DFT results

LAK on r2SCAN geometries run on amorphous Ga-Zn oxide (Ga:Zn = 2:1), O atom (bonded to 2 Ga and 1 Zn; 3.44 Å from the defect) at interstitial H (charge -1; as a hydroxyl; nearest metals Ga at 2.4 Å, Zn at 2.5 Å, Zn at 2.6 Å, Zn at 2.6 Å and Ga at 2.7 Å) (remark: such values missed their lab check; a learned potential made the glass; metals trap two of the electrons; includes a lasting rearrangement of the glass) finished: NQCC C_Q for ¹⁷O = 4.92 MHz
r2SCAN with semicore states run on amorphous InGaZnO_x (In/Ga/Zn molar ratio 2/3/1), O atom (bonded to 3 In and 1 Zn at 2.09 to 2.24 Å), non-defective cell, melt-quench realization 7 (remark: such values missed their lab check; a learned potential made the glass) finished: NQCC C_Q for ¹⁷O = -3.86 MHz
LAK on r2SCAN geometries run on amorphous In-Ga oxide (In:Ga = 2:1), O atom (neighbours Ga at 1.84 Å (which has 4 O), In at 2.18 Å (6 O), In at 2.26 Å (5 O); 2.58 Å from the defect) at interstitial H (charge -1; as H on metal; nearest metals Ga at 1.6 Å, In at 2.5 Å, In at 2.8 Å, In at 3.0 Å and Ga at 3.2 Å) (remark: such values missed their lab check; a learned potential made the glass; usually not the lowest form at this charge) finished: NQCC C_Q for ¹⁷O = 3.95 MHz, quadrupolar asymmetry = 0.27
LAK on r2SCAN geometries run on amorphous InGaZnO_x (In/Ga/Zn molar ratio 2/1/3), O atom (bonded to 1 In, 1 Ga and 1 Zn at 1.81 to 2.09 Å), non-defective cell, melt-quench realization 5 (remark: such values missed their lab check; a learned potential made the glass) finished: NQCC C_Q for ¹⁷O = 3.89 MHz
DFT (r2SCAN) run on amorphous In-Zn-O with In:Zn = 1:2, O atom (bonded to 2 In and 2 Zn; 3.65 Å from the defect) at interstitial H (charge -1; as H on metal; nearest metals Zn at 1.7 Å, Zn at 1.8 Å, In at 2.9 Å, Zn at 3.0 Å and Zn at 3.2 Å) (remark: such values missed their lab check; a learned potential made the glass; usually not the lowest form at this charge) finished: NQCC C_Q for ¹⁷O = 1.64 MHz, quadrupolar asymmetry = 0.16
r2SCAN with semicore states run on amorphous In-Zn-O with In:Zn = 1:3, O atom (bonded to 1 In and 3 Zn at 1.97 to 2.20 Å), non-defective cell, melt-quench realization 6 (remark: such values missed their lab check; a learned potential made the glass) finished: NQCC C_Q for ¹⁷O = -2.43 MHz
DFT (r2SCAN) run on amorphous InGaZnO_x (In/Ga/Zn molar ratio 2/1/2), O atom (bonded to 2 In and 1 Zn; 3.21 Å from the defect) at an O vacancy with one H 2.2 Å away (charge -1; as H on metal; the missing O was bonded to 3 In and 1 Ga; the metals nearest to the vacant site are Ga at 1.6 Å, In at 2.2 Å, In at 2.5 Å, In at 2.5 Å and Ga at 3.4 Å) (remark: such values missed their lab check; a learned potential made the glass; it may ionize in a larger cell; metals trap two of the electrons, and in HSE06 such forms are almost never as stable as charge +1) finished: NQCC C_Q for ¹⁷O = 4.44 MHz, quadrupolar asymmetry = 0.33
LAK on r2SCAN geometries run on amorphous InGaZnO_x (In/Ga/Zn molar ratio 1/4/1), O atom (bonded to 2 In, 1 Ga and 1 Zn; 3.09 Å from the defect) at an O vacancy (charge 0; the missing O was bonded to 1 In, 2 Ga and 1 Zn; nearest metals Ga at 1.5 Å, Zn at 1.8 Å, In at 2.3 Å, Ga at 2.8 Å and Zn at 3.1 Å) (remark: such values missed their lab check; a learned potential made the glass) finished: NQCC C_Q for ¹⁷O = 0.98 MHz
LAK on r2SCAN geometries run on amorphous InGaZnO4 quenched at 3 K/ps, O atom (bonded to 1 In and 2 Zn; 3.75 Å from the defect) at interstitial H (charge +1; as a hydroxyl; nearest metals Ga at 2.5 Å, In at 2.7 Å, Ga at 2.9 Å, In at 3.1 Å and Zn at 3.1 Å) (remark: such values missed their lab check; a learned potential made the glass) finished: NQCC C_Q for ¹⁷O = 3.99 MHz
LAK on r2SCAN geometries run on amorphous Ga-Zn-O with Ga:Zn = 5:1, O atom (bonded to 2 Ga and 1 Zn; 2.77 Å from the defect) at interstitial H (charge +1; as a hydroxyl; nearest metals Ga at 2.5 Å, Ga at 2.6 Å, Ga at 2.6 Å, Ga at 2.7 Å and Ga at 3.3 Å) (remark: such values missed their lab check; a learned potential made the glass; includes a lasting rearrangement of the glass) finished: NQCC C_Q for ¹⁷O = -3.30 MHz
LAK on r2SCAN geometries run on amorphous In-Ga oxide (In:Ga = 1:1), O atom (bonded to 1 In and 2 Ga; 3.33 Å from the defect) at an O vacancy with one H 2.1 Å away (charge -1; as H on metal; the missing O was bonded to 3 Ga; the metals nearest to the vacant site are Ga at 1.7 Å, In at 1.7 Å, Ga at 2.7 Å, Ga at 3.3 Å and Ga at 3.4 Å) (remark: such values missed their lab check; a learned potential made the glass; metals trap two of the electrons, and in HSE06 such forms are almost never as stable as charge +1; includes a lasting rearrangement of the glass) finished: NQCC C_Q for ¹⁷O = 3.24 MHz
LAK on r2SCAN geometries run on amorphous InGaZnO_x (In/Ga/Zn molar ratio 3/2/1), O atom (bonded to 1 In and 2 Ga; 2.97 Å from the defect) at an O vacancy holding one H (charge -1; as H on metal; the missing O was bonded to 1 In, 1 Ga and 1 Zn; nearest metals In at 1.7 Å, Ga at 1.8 Å, Ga at 2.7 Å, Ga at 3.1 Å and In at 3.7 Å) (remark: such values missed their lab check; a learned potential made the glass; metals trap two of the electrons, and in HSE06 such forms are almost never as stable as charge +1; includes a lasting rearrangement of the glass) finished: NQCC C_Q for ¹⁷O = 4.92 MHz
DFT (r2SCAN) run on amorphous InGaZnO_x (In/Ga/Zn molar ratio 1/2/1), O atom (bonded to 2 In and 2 Ga; to 2 In and 1 Ga without the defect; 3.60 Å from the defect) at interstitial H (charge -1; as a hydroxyl; nearest metals In at 2.7 Å, In at 2.9 Å, Ga at 3.1 Å, Ga at 3.2 Å and In at 3.2 Å) (remark: such values missed their lab check; a learned potential made the glass; metals trap two of the electrons, and in HSE06 such forms are almost never as stable as charge +1; includes a lasting rearrangement of the glass; the sign means little, as η is near 1) finished: NQCC C_Q for ¹⁷O = -3.09 MHz, quadrupolar asymmetry = 0.92
DFT (r2SCAN) run on amorphous Ga-Zn oxide (Ga:Zn = 1:1), O atom (bonded to 3 Ga; 2.88 Å from the defect) at an O vacancy holding two H (charge +2; as one H on metal and a hydroxyl; the missing O was bonded to 2 Ga and 1 Zn; nearest metals Ga at 1.8 Å, Zn at 2.2 Å, Ga at 2.9 Å, Zn at 3.1 Å and Ga at 3.2 Å) (remark: such values missed their lab check; a learned potential made the glass) finished: NQCC C_Q for ¹⁷O = 5.57 MHz, quadrupolar asymmetry = 0.15
LAK on r2SCAN geometries run on amorphous InGaZnO_x (In/Ga/Zn molar ratio 4/1/1), O atom (bonded to 2 In and 1 Ga; 3.11 Å from the defect) at interstitial H (charge -1; as a hydroxyl; nearest metals Zn at 2.4 Å, In at 2.7 Å, In at 3.1 Å, Ga at 3.1 Å and Ga at 3.2 Å) (remark: such values missed their lab check; a learned potential made the glass; it may ionize in a larger cell; metals trap two of the electrons, and in HSE06 such forms are almost never as stable as charge +1; includes a lasting rearrangement of the glass) finished: NQCC C_Q for ¹⁷O = 4.74 MHz
LAK on r2SCAN geometries run on non-crystalline In2O3, O atom (bonded to 4 In; 2.58 Å from the defect) at an O vacancy (charge 0; the missing O was bonded to 4 In; nearest metals In at 1.8 Å, In at 1.9 Å, In at 2.2 Å, In at 2.9 Å and In at 3.5 Å) (remark: such values missed their lab check; a learned potential made the glass; it may ionize in a larger cell) finished: NQCC C_Q for ¹⁷O = 2.90 MHz